Calculated properties

GGA-PBEsol run on TaNbCo6 [No. 187], +1.2% strain applied along the [1-100] axis finished: theoretical energy gap = 0.00 eV
GW (G₀W₀@PBE) run on BaCaTi2O6 [I4mm] finished: theoretical energy gap = 3.81 eV
GGA-PBE run on W3S4Se2, sheet, +3% uniaxial strain along a shortest lattice vector finished: theoretical energy gap = 1.68 eV
r2SCAN0 run on Cd2MnZnTe4 [No. 8] finished: theoretical energy gap = 2.67 eV
HSE run on BiSb3S6, freestanding sheet (remark: doubtful: the cells may differ in a second way, such as a distortion that only some of them made, so their differences needn't come from the stated change) finished: theoretical energy gap = 2.28 eV
GGA-PBEsol run on YSc2In2N5 [No. 166] finished: theoretical energy gap = 1.28 eV
HSEsol run on HfPtTe4 [No. 10] finished: theoretical energy gap = 0.00 eV
GGA-PBE run on InScSe3 [No. 194] finished: theoretical energy gap = 0.20 eV
HSE06@PBE run on cubic AlF3, biaxial ε∥ = +1.5%, (111) plane finished: theoretical energy gap = 9.84 eV [experimental value: unstrained AlF3 (R-3c): band gap = 11.0 eV (approximate value)]
GGA-PBE run on GeSi2N4 [P21/m], +1.6% biaxial strain in the (001) plane finished: theoretical energy gap = 3.19 eV
RPBE run on Pt5AgCu3Al3 [No. 10], biaxial ε∥ = -2%, (100) plane finished: theoretical energy gap = 0.00 eV
revPBE+D3(BJ) run on KCaCO3F [P-6m2] finished: theoretical energy gap = 4.70 eV
optB88-vdW run on SnSeTe, freestanding sheet, at the lattice parameters of MoSeTe finished: theoretical energy gap = 0.00 eV
GGA-PBE run on Zr4CdAlC2 [No. 187], biaxial ε∥ = -0.75%, (0001) plane finished: theoretical energy gap = 0.00 eV
HSEsol run on ScGaAl2N4 [No. 123] finished: theoretical energy gap = 1.88 eV
GGA-PBEsol run on Ag2CdGeSe4 [I-42m] finished: theoretical energy gap = 0.00 eV